{"compound": "CdInSbTe", "space_group": "No. 9", "method": "r²SCAN+rVV10", "magnetization M [μB/atom]": 0.0}
{"compound": "lithium niobium selenide (LiNb2Se4)", "space_group": "No. 164", "method": "r²SCAN+rVV10", "magnetization M [μB/atom]": 0.0}